We ran CCSD(T)//ωB97X-D3(BJ) on the gas-phase ion-pair formation e⁻ + MgEt(OH) → Mg(OH)⁻ + C2H5⁺ + e⁻ (remark: not checked against measurements) and found that its thermochemical threshold at 0 K is 9.38 eV.
When CH$_3$NH$_2$ on N/Ti-terminated TiN(100) is calculated with rev-vdW-DF2 (remark: this method missed its lab check on binding energies), the ΔG of adsorption at 200 °C and a pressure of 10 Pa, harmonic adsorbate model is 0.24 eV, the ΔG of adsorption at 300 °C and a pressure of 10 Pa, harmonic adsorbate model is 0.48 eV and the ΔG of adsorption at 400 °C and a pressure of 10 Pa, harmonic adsorbate model is 0.72 eV.
We ran ωB97X-D3(BJ) on gaseous WO2Me (name: methyldioxotungsten) and found that its energy of zero-point vibrations is 1.117 eV, its lowest normal-mode frequency (harmonic) is 88 1/cm and its ω$_{max}$ (harmonic) is 3183 1/cm.
When Al-terminated D513 Cu2Al3(0001) with a flat, clean surface (termination with the outermost layer 0.95 Å above the (Cu) layer beneath it, primitive surface unit cell) is calculated with LAK + Boltzmann transport (remark: the same calculation in r2SCAN missed its lab check on pure metals), the 1 - p (0 for a specular surface) is 0.505, the resistivity increase due to surface scattering times film thickness, per surface, for thick films is 14.67 μΩ cm nm, the drift-momentum loss fraction 1 − p on electron scattering, as calculated before relaxation (specular = 0) is 0.505 and the (ρ − ρ$_{bulk}$)·d per surface of a thick film in the fully diffuse limit is 29.04 μΩ cm nm.
We ran ωB97X-D3(BJ) on WF$_6$ + SiH$_4$ → W(SiH$_3$)F$_5$ + HF (silylation, gas phase) and found that its entropy of reaction at 298 K and 1 bar is 35.5 J/(mol K) and its ΔZPE of reaction is 1.4 kJ/mol.
When tetrakis(dimethylamido)hafnium adsorbed on a full inhibitor layer of butyltrihydroxysilane (bound by Si(nBu)(OH)3 + H* → SiC4H11O2* + H2O; 2.8 per nm²), less one molecule per cell, on amorphous SiO2 with 4.1 OH per nm² (1.45 nm² cell) is calculated with HSE06-D3(BJ)//r2SCAN+rVV10 (remark: not checked against measurements; a better pose may have been missed; one patch of a glass that a learned potential made; the slab has a lower form), the molecular adsorption energy (negative if bound) is -1.03 eV.
When a shorted capacitor of polar (Pca21) Hf0.5Zr0.5O2 (111) between Co(0001) electrodes (6 cation planes thick, ordered alloy, hcp Co strained to fit the film, abrupt single-domain model, polarization counted from cubic fluorite, at the interface that the polarization points away from) is calculated with r2SCAN+rVV10 (remark: not checked against measurements), the out-of-plane separation Δz between the film's outermost cations and the electrode's terminating plane is 2.77 Å, the interface-plane rumpling on the electrode side is 0.40 Å, the areal Bader charge density of the nearer half of the electrode is 1.58 e/nm², the mean magnetic moment in the electrode's first plane is 1.80 μB, the average Bader charge of the film's outermost O atoms is -1.28 e and the furthest extent of the film's oxygen beyond its last cation layer towards the electrode is 1.27 Å.
We ran scalar-relativistic MP2 on a pair of neutral Kr and Bi atoms in vacuum (collision: head-on, energy: CM frame, electronic state: lowest found) (remark: not checked against measurements) and found that its closest-approach distance at 300 eV is 0.985 Å, its closest-approach distance at 1000 eV is 0.728 Å and its closest-approach distance at 3000 eV is 0.527 Å.
When Zr substituting for Al at an intrinsic stacking fault (ISF) on (111) in aluminum (Fm$\bar{3}$m, #225) (bulk site taken as the zero of energy) is calculated with RPBE on rescaled r2SCAN geometries (VASP) (remark: not checked against measurements; the reference site may not be converged), the site energy at 1.2 Å from the fault center (hexagonal stacking) is -0.163 eV and the relative energy of the site with local cubic stacking at a distance of 3.5 Å from the middle of the fault is -0.064 eV.
When a pair of neutral Rh and Te atoms in vacuum (collision: head-on, energy: CM frame, electronic state: lowest found) is calculated with scalar-relativistic LDA (remark: not checked against measurements), the closest-approach distance at 1 eV is 1.821 Å, the closest-approach distance at 3 eV is 1.764 Å, the closest-approach distance at 10 eV is 1.639 Å, the closest-approach distance at 30 eV is 1.459 Å, the closest-approach distance at 100 eV is 1.212 Å and the closest-approach distance at 300 eV is 0.966 Å.
We ran ωB97X-D3(BJ) on the gas-phase reaction of TaF5 with (CH3)2NNH2 to form Ta(CH3N(CH3)NH)F4 by proton transfer and HF elimination and found that its d(Ta-F) for the reacting bond of reactant 1 is 1.85 Å, its Mayer bond order of the reacting Ta-F bond in the first reactant is 1.07, its Ta partial charge in the first reactant (Hirshfeld scheme) is 1.04 e, its second reactant's reacting H–N bond length is 1.01 Å and its Mayer bond order (MBO) of the reactive H–N bond in the second reactant is 0.99.
We ran PBEsol ΔSCF on HSE06 geometries on a Si atom (bonded to 1 O at 1.62 Å, 1 N at 1.75 Å and 2 Si at 2.30 to 2.38 Å; 1.8 Å from the defect's centre; 0.8 Å into the Si from the interface) at an N dangling bond (backed by two Si) (charge 0; spin moment 1 μB; 0.2 Å into the Si from the interface) in a stack of nitrogen-containing SiO$_2$ on the (110) surface of silicon (remark: atoms' shifts narrowly missed their lab check; one small model of the interface; the defect has rebonded away from its first site; the frozen core made Si's shifts 12% too large in test molecules) and found that its Si 2p core-level shift in the initial-state approximation, relative to the average for atoms inside the silicon in the absence of the defect is 0.60 eV and its Si 2p BE shift due to core-hole screening, relative to the mean line inside the Si in the absence of the defect is 0.58 eV.
When the decomposition of surface-bound MoOBr$_3$ to surface-bound MoOBr$_2$ and bromine adatom on Mo(110) is calculated with harmonic transition-state theory on r2SCAN+rVV10//rev-vdW-DF2 (remark: the same calculation in rev-vdW-DF2 missed its lab check on barriers; further bonds break past the saddle), the base-10 logarithm of the forward reaction rate constant in s⁻¹ at 200 °C is 10.9, the base-10 logarithm of the forward reaction rate constant in s⁻¹ at 300 °C is 11.1, the base-10 logarithm of the forward reaction rate constant in s⁻¹ at 400 °C is 11.3 and the log10 of the reverse reaction rate per site in s⁻¹ at unit coverages and 300 °C is 9.8.
We ran r2SCAN meta-GGA on N at a substitutional site complexed with Si at a substitutional site in germanium (at the measured lattice, charge +1, C3v symmetry, local vibrational mode: the 2nd highest of 4, shared by the defect's N and Si, 2-fold degenerate) and found that its Δω$_{harm}$ (²⁸Si→³⁰Si at defect Si) is -6.3 1/cm and its ν$_{harm}$(¹⁵N) − ν$_{harm}$(¹⁴N) for isotopic substitution of the defect N is -5.5 1/cm.
When the aqueous conversion of [Ta(NO2)(OH)4(H2O)] (distorted octahedral, singlet, ligand bound by 1 O) to [Ta(NO2)(OH)4(H2O)] (pentagonal bipyramidal, singlet, ligand bound by 2 O) (ligand, in any protonation state: nitrite) is calculated with r2SCAN-D4/SMD//B3LYP-D4 with no outer waters (remark: not checked against measurements), the standard ΔG at 25 °C is 2.9 kJ/mol.
We ran HSE06-D3(BJ)//r2SCAN+rVV10 on the reaction Mg* + PEt3(g) → Mg(PEt3)* at a top Mg atom (originally bonded to 5 Cl) on MgCl$_2$ (10$\bar{1}$4) surface (in-plane supercell area: 1.56 nm2) (remark: not checked against measurements) and found that its ΔE of ligand uptake is -1.42 eV.